Stillinger-Weber (force field) predicts that ordered CdS0.5Se0.5 (space group P3m1) (biaxial ε_∥ = +3%, (11-20) plane) has a frequency of the lowest Γ-point optical mode (negative values denote imaginary frequencies) of 81.65 cm⁻¹.
r2SCAN gives Ba3GeS4 (space group Pm-3m) a calculated lowest direct band-gap energy E_dir of 1.475 eV.